| Formula | Space group | Case | Theory | Magnetic moment [μB/atom] |
|---|---|---|---|---|
| rutile VO2 | P42/mnm | +2.4% biaxial strain in the (001) plane | PBEsol | 0.31 |
| PtNi2 | P2/m | +1.5% biaxial strain in the (001) plane | PBEsol | 0.55 |
| tetragonal Mn₂AuIn | #123 | +1% biaxial strain in the (110) plane | PBE | 0.00 |
| Co2PtPd | Cmmm | - | PBE | 1.13 |
| rhombohedral PdCoNi₆ | #166 | at 10 GPa | vdW-DF-C09 | 0.66 |
| monoclinic WTiV₂O₈ | #12 | +4.5% uniaxial strain along [100] | LAK | 0.33 |
| orthorhombic RbV₂O₅ | #59 | - | r2SCAN+rVV10 | 0.12 |
| tetragonal NiMn | #123 | - | PBEsol | 0.00 |
| trigonal VSn₂S₆ | #164 | -1% uniaxial strain along [11-20] | LDA | 0.11 |
| hexagonal CdSmPd | #189 | - | PBEsol | 1.98 |
| hexagonal CoSn | #194 | - | r2SCAN | 0.51 |
| cubic ordered Ba₀.₅Sr₀.₅RuO₃ | #225 | - | LDA | 0.21 |